{"formula": "CaN6", "sg": "Fddd, No. 70", "case": "fixed SrN6 cell", "xc": "B3LYP+SOC", "calculated smallest direct gap [eV]": 4.917}